DFT results

Al₉Fe₄ [I4/mmm, No. 139]
functional: r2SCAN meta-GGA
magnetic moment per atom: 0.0 Bohr magnetons per atom

Mn₂CN [P4̄m2, No. 115]
functional: r2SCAN meta-GGA
magnetic moment per atom: 0.0 Bohr magnetons per atom

Cu4FeTiO6 [P1]
functional: r2SCAN+U
magnetic moment per atom: 0.0 Bohr magnetons per atom

CrMo₃C₃ [Pmm2, No. 25]
functional: r2SCAN meta-GGA
magnetic moment per atom: 0.0 Bohr magnetons per atom